Compound  System  Theory  Mean length of the stretching bonds [Å]
Q³ α-cristobalite SiO2(101) surface (4.9 SiOH nm⁻²)  band of the antisymmetric Si-O stretch of O bonded to two Si (one mode per cell) at the reacting site before the step O-SiMe3* + ZnEt2 → O-ZnEt* + SiMe3Et (earlier: SiMe3(NMe2) binds at O-H and loses NMe2 as HNMe2), cell area 1.6 nm²  DFT (PBEsol)  1.637